{"compound": "a-HfO2 slab with 6.7 surface OH per nm²", "system": "reaction O-[C6H11]* + MoO2Cl2 → O-MoOCl2(O[C6H11])* at a full inhibitor layer of 3-hexyne (bound by hexyne + H* → C6H11*; 2.5 per nm²), less one molecule per cell,, lateral cell area 1.19 nm², under 10 Pa of gas", "method": "transition-state theory on r2SCAN+rVV10", "remark": "not checked against measurements; from a constrained structure, not a true saddle; one patch of a glass that a learned potential made; with estimated vibrations", "log10 of the prefactor of the reaction from the adsorbed state in s⁻¹ (400 °C)": 13.2, "log10 of the rate constant of the reaction from the adsorbed state in s⁻¹ (400 °C)": 0.8}
{"compound": "amorphous Ta2O5 with 4.7 OH per nm², carrying the product of O-H* + Mo(C6H6)2 → O-Mo(C6H6)(C6H6·H)*", "system": "reaction Mo(C6H6)(C6H6·H)* + H2 → Mo(C6H6·H)(H2)* + C6H6 (with the co-reactant's H-H bond parted), 1.27 nm² cell, gas at 10 Pa", "method": "transition-state theory on ωB97M-V//r2SCAN+rVV10", "remark": "not checked against measurements; a lower path may exist; from a constrained structure, not a true saddle; one patch of a glass that a learned potential made; the slab has a lower form; with estimated vibrations", "log10 of the net rate per site in s⁻¹, ignoring competing reactions (150 °C)": -9.7, "log10 of the net rate per site in s⁻¹, ignoring competing reactions (250 °C)": -6.6, "log10 of the net rate per site in s⁻¹, ignoring competing reactions (350 °C)": -4.6, "log10 of the net rate per site in s⁻¹, ignoring competing reactions (450 °C)": -3.3}
{"compound": "bare C54-TiSi2(001)", "system": "reaction [C2H6N]* + Ru(tmm)(CO)3 → [C2H6N]Ru(tmm)(CO)2* + CO (Ru(tmm)(CO)3 = tricarbonyl(trimethylenemethane)ruthenium) at a full inhibitor layer of bis(dimethylamino)dimethylsilane (bound by SiMe2(NMe2)2 → SiC4H12N* + C2H6N*; 1.3 per nm²), 1.57 nm² cell, gas at 10 Pa", "method": "transition-state theory on r2SCAN+rVV10", "remark": "not checked against measurements; a higher saddle may lie on the way; from a constrained structure, not a true saddle; the constraint may raise the top; the slab has a lower form; the true top may be higher; with estimated vibrations", "Arrhenius activation energy of the reaction from the adsorbed state (250 °C) [eV]": 4.14, "log10 of the rate constant of the reaction from the adsorbed state in s⁻¹ (250 °C)": -26.8}
{"compound": "a-Al2O3 slab with 7.2 surface OH per nm²", "system": "reaction O-H* + MoCl5 → O-MoCl4* + HCl at a full inhibitor layer of benzoic acid (bound by PhCOOH + OH* → C7H5O2* + H2O; 4.5 per nm²), lateral cell area 1.11 nm², under 10 Pa of gas", "method": "transition-state theory on r2SCAN+rVV10", "remark": "not checked against measurements; from a constrained structure, not a true saddle; one patch of a glass that a learned potential made; the slab has a lower form; with estimated vibrations", "log10 of the prefactor of the reaction from the adsorbed state in s⁻¹ (400 °C)": 10.3, "log10 of the rate constant of the reaction from the adsorbed state in s⁻¹ (400 °C)": -23.8}
{"compound": "wurtzite-type CoO(0001) surface with a bridging OH coverage of 5.7 nm⁻² (model of the native oxide of Co)", "system": "reaction Ru(tmm)(CO)3 → Ru(tmm)(CO)2* + CO (Ru(tmm)(CO)3 = tricarbonyl(trimethylenemethane)ruthenium) at a full inhibitor layer of ethanol (bound by EtOH + OH* → C2H5O* + H2O; 5.7 per nm²), less one molecule per cell,, slab cell with a surface area of 1.40 nm²", "method": "rev-vdW-DF2//r2SCAN+rVV10", "remark": "not checked against measurements; from a constrained structure, not a true saddle; this method nearly closes the oxide's gap", "transition-state energy (relative to the separated reactants) [eV]": 2.32, "activation barrier (from the adsorbed state) [eV]": 2.62, "shift of the transition-state energy by the inhibitor (inhibited less uninhibited surface, each at its best site) [eV]": 1.41}
{"compound": "a-SiO2 slab with 4.1 surface OH per nm²", "system": "H2 adsorbed on a full inhibitor layer of butyltrihydroxysilane (bound by Si(nBu)(OH)3 + H* → SiC4H11O2* + H2O; 2.8 per nm²), lateral cell area 1.45 nm², under 10 Pa of gas", "method": "transition-state theory on optB88-vdW//r2SCAN+rVV10", "remark": "r2SCAN+rVV10 missed its lab check on layers' densities and losses; one patch of a glass that a learned potential made; the slab has a lower form", "log10 of the equilibrium fractional coverage by the intact molecule, ignoring reactions (250 °C)": -7.0}
{"compound": "a-Si3N4 with 4.3 NH2/nm² and 4.3 NH/nm²", "system": "reaction [C6H5O]* + Hf(NMe2)4 → NMe2* + [C6H5O]Hf(NMe2)3 (Hf(NMe2)4 = tetrakis(dimethylamido)hafnium) at a full inhibitor layer of phenol (bound by phenol → C6H5O* + H*; 1.7 per nm²), slab cell with a surface area of 1.16 nm²", "method": "rev-vdW-DF2//r2SCAN+rVV10", "remark": "not checked against measurements; from a constrained structure, not a true saddle; its edge-sharing tetrahedra may be unusually reactive; one patch of a glass that a learned potential made; the slab has a lower form", "transition-state energy (relative to the separated reactants) [eV]": 1.03, "activation barrier (from the adsorbed state) [eV]": 2.01}
{"compound": "bare (0001) face of ruthenium", "system": "reaction [C6H8]H* + RuO4 → [C6H8]ORuO2(OH)* at a full inhibitor layer of 1-hexyne (bound by BuCCH → C6H9* + ½ H2; 6.3 per nm²), slab cell with a surface area of 1.57 nm²", "method": "rev-vdW-DF2//r2SCAN+rVV10", "remark": "not checked against measurements; an unconfirmed saddle; the adsorbed precursor is ionized, so this holds only at about one per cell", "activation barrier (from the adsorbed state) [eV]": 1.22}
{"compound": "bare (110) face of molybdenum", "system": "reaction Al(iBu)3 → Al(iBu)2* + iBu* (Al(iBu)3 = triisobutylaluminium) at a full inhibitor layer of aniline (bound by aniline → C6H6N* + ½ H2; 2.6 per nm²), less one molecule per cell,, slab cell with a surface area of 1.54 nm²", "method": "r2SCAN+rVV10", "remark": "not checked against measurements", "transition-state energy (relative to the separated reactants) [eV]": -1.47, "activation barrier (from the adsorbed state) [eV]": 0.43, "shift of the transition-state energy by the inhibitor (inhibited less uninhibited surface, each at its best site) [eV]": 1.46, "reaction energy (from the separated reactants to the adsorbed products) [eV]": -1.95}
{"compound": "bare (111) face of platinum", "system": "reaction MoO2Cl2 → MoO2Cl* + Cl* at a full inhibitor layer of pyridine (bound by pyridine → C5H4N* + ½ H2; 4.2 per nm²), less one molecule per cell,, slab cell with a surface area of 1.67 nm²", "method": "rev-vdW-DF2//r2SCAN+rVV10", "remark": "not checked against measurements", "transition-state energy (relative to the separated reactants) [eV]": -1.16, "activation barrier (from the adsorbed state) [eV]": 0.05, "shift of the transition-state energy by the inhibitor (inhibited less uninhibited surface, each at its best site) [eV]": -0.07, "reaction energy (from the separated reactants to the adsorbed products) [eV]": -1.27}
{"compound": "Cu(100) with 0.5 ML Cl in fourfold hollows, c(2×2)", "system": "reaction RuO4 → RuO3* + O*, slab cell with a surface area of 1.01 nm²", "method": "rev-vdW-DF2//r2SCAN+rVV10", "remark": "not checked against measurements; other bonds change too", "reaction energy (from the separated reactants to the adsorbed products, with the surface annealed) [eV]": 0.08}
{"compound": "bare (100) face of TiN", "system": "reaction [C2H5O]* + Ru(chd)(CO)3 → [C2H5O]Ru(chd)(CO)2* + CO (Ru(chd)(CO)3 = tricarbonyl(1,3-cyclohexadiene)ruthenium) at a full inhibitor layer of ethanol (bound by EtOH → C2H5O* + ½ H2; 6.7 per nm²), slab cell with a surface area of 1.78 nm²", "method": "r2SCAN+rVV10", "remark": "not checked against measurements; from a constrained structure, not a true saddle", "transition-state energy (relative to the separated reactants) [eV]": 5.15}
{"compound": "W(110), with half a layer of O in threefold hollows (2×1)", "system": "reaction Hf(NMe2)4 → Hf(NMe2)3* + NMe2* (Hf(NMe2)4 = tetrakis(dimethylamido)hafnium) at a full inhibitor layer of (dimethylamino)trimethylsilane (bound by SiMe3(NMe2) → SiC3H9* + C2H6N*; 1.2 per nm²), 1.70 nm² cell", "method": "optB88-vdW//r2SCAN+rVV10", "remark": "not checked against measurements", "reaction energy (from the separated reactants to the adsorbed products) [eV]": -0.55}
{"compound": "bare W2N(001) (tetragonal, β-Mo2N-type)", "system": "reaction Hf(NMe2)4 → Hf(NMe2)3* + NMe2* (Hf(NMe2)4 = tetrakis(dimethylamido)hafnium), slab cell with a surface area of 1.46 nm²", "method": "rev-vdW-DF2//r2SCAN+rVV10", "remark": "not checked against measurements; its electronic state is in doubt; the slab has a lower form", "reaction energy (from the separated reactants to the adsorbed products) [eV]": -3.84}
{"compound": "ZnO(0001) (wurtzite, hydroxylated, bridging OH 5.6/nm²)", "system": "reaction Ru(dmbd)(CO)3 → RuC9H10O3* (in which the surface's O-H bond parts; Ru(dmbd)(CO)3 = tricarbonyl(2,3-dimethylbutadiene)ruthenium), lateral cell area 1.08 nm², under 10 Pa of gas", "method": "transition-state theory on r2SCAN+rVV10", "remark": "this method missed its lab check on sticking probabilities; a lower, reacted state exists; the polar slab has an unscreened field; the product can fall back, so it assumes a further step that takes 1 s", "log10 of the net rate per site in s⁻¹, ignoring competing reactions (150 °C)": -1.3, "log10 of the net rate per site in s⁻¹, ignoring competing reactions (250 °C)": -4.3, "log10 of the net rate per site in s⁻¹, ignoring competing reactions (350 °C)": -6.3, "log10 of the net rate per site in s⁻¹, ignoring competing reactions (450 °C)": -7.8}
{"compound": "disordered RuO2 layer on Ru(0001), with 3.8 OH per nm² (a model of ruthenium's native oxide)", "system": "reaction C4H9S* → C4H9* + S* at a full inhibitor layer of butanethiol (bound by BuSH + OH* → C4H9S* + H2O; 3.8 per nm²), 1.57 nm² cell", "method": "transition-state theory on r2SCAN+rVV10", "remark": "this method missed its lab check on layers' densities and losses; a structure isn't fully relaxed; its electronic state is in doubt; one patch of a glass that a learned potential made; the loss may only thin the layer; the product can fall back, so it assumes a further step that takes 1 s; the products may lie far above their lowest places; with estimated vibrations", "log10 of the net rate per site in s⁻¹, ignoring competing reactions (150 °C)": -15.8, "log10 of the net rate per site in s⁻¹, ignoring competing reactions (250 °C)": -12.8, "log10 of the net rate per site in s⁻¹, ignoring competing reactions (350 °C)": -10.8, "log10 of the net rate per site in s⁻¹, ignoring competing reactions (450 °C)": -9.3}